LiCr<sub>4</sub>N<sub>5</sub> (P-1) by r²SCAN -> net spin moment 0.15 Bohr magnetons per atom
Li<sub>29</sub>Zn<sub>2</sub>O(CN<sub>2</sub>)<sub>15</sub>(NH<sub>2</sub>) (P1) by r²SCAN -> formation energy per atom -0.72 eV atom⁻¹
AcCdAsSe (Pmmn), V<sub>Se</sub>[0] center, Se-rich limit by r2SCAN+rVV10 -> formation energy E<sub>f</sub> 4.34 eV
Sc<sub>5</sub>Si<sub>6</sub> (Cmmm) by r²SCAN -> volume per atom 17.8 A^3/atom
TlYW<sub>2</sub>O<sub>8</sub> (I-4), (100) slab by r²SCAN -> surface energy per unit area 0.47 J m-2
Ga<sub>6</sub>SnO<sub>10</sub>F<sub>2</sub> (Cm) by rev-vdW-DF2 -> crystallographic density D<sub>x</sub> 5.62 g cm⁻³, ΔE vs. competing phases 19 meV per atom
BiRhWO6 (P3), N on O's site by r2SCAN, against HSE06's band edges -> defect donor level below the conduction band edge 1.95 eV, dopant acceptor level above the VBM 0.63 eV, energy separation between the deepest defect level and the nearest band edge 0.63 eV
In<sub>2</sub>GaTe<sub>3</sub> (C2/m), (20-1) slab by r²SCAN -> ionisation energy 5.27 eV
CrW2Mo2O15 (P-1) by HSE -> calculated minimum direct band gap 3.18 eV, bandgap calculated with spin–orbit coupling (SOC) 3.16 eV
Rh<sub>2</sub>Ge<sub>3</sub>Te<sub>3</sub> (R-3) by r2SCAN+rVV10 -> modulus of rigidity 63 GPa, Young's modulus 156 GPa
TcSn15Ge8Si7Te (P1) by r²SCAN -> net spin moment 0.00 Bohr magnetons per atom
Mg<sub>4</sub>Ag<sub>11</sub>Be (Pm-3m) by r²SCAN -> crystallographic density D<sub>x</sub> 7.91 g cm⁻³, ΔE vs. competing phases 64 meV per atom, crystal binding energy relative to isolated atoms 2.70 eV atom⁻¹, DOS at the Fermi level 0.30 per eV per atom
NaZr2CS2 (P-3m1) by r²SCAN -> formation energy per atom -1.55 eV atom⁻¹
PbS<sub>2</sub> (Pa-3) by rev-vdW-DF2, with faces that a learned potential relaxed and DFT didn't -> 5 nm particle formation energy from slabs optimized with a machine learning potential rather than DFT -0.270 eV atom⁻¹
MgZnAs<sub>2</sub> (P2<sub>1</sub>/c) by HSE -> calculated E<sub>gap</sub> 1.26 eV
SrBeSi2S6 (I4/mcm) by r2SCAN+rVV10 -> volume per atom 22.5 A^3/atom
Mg2ZrV2O6 (Pnma) by r2SCAN+U -> crystallographic density D<sub>x</sub> 4.71 g cm⁻³
Sc<sub>2</sub>WO<sub>6</sub> (P2/c) by r2SCAN+U -> incompressibility 187 GPa
W<sub>5</sub>N<sub>8</sub> (P6<sub>3</sub>/mmc) by r²SCAN -> formation energy per atom -0.36 eV atom⁻¹
Ba<sub>5</sub>Mg<sub>18</sub>Ge<sub>13</sub> (P-62m) by r²SCAN -> crystallographic density D<sub>x</sub> 4.09 g cm⁻³, ΔE vs. competing phases 5 meV per atom, crystal binding energy relative to isolated atoms 3.03 eV atom⁻¹, DOS at the Fermi level 0.08 per eV per atom
LiBiSe<sub>2</sub> (R-3m) by r²SCAN -> volume per atom 24.3 A^3/atom
Pd<sub>3</sub>Cu (P-3m1), (0001) slab by r²SCAN -> surface energy per unit area 1.36 J m-2
Ti<sub>2</sub>Re (P-3m1), (0001) slab by r²SCAN -> vacuum work function 3.58 eV
Sc2MnRh (Fm-3m), interstitial H by r²SCAN -> net cell magnetic moment change ΔM for one added H atom 0.06 Bohr magnetons, decrease in total magnetic moment on adding one H atom -0.06 Bohr magnetons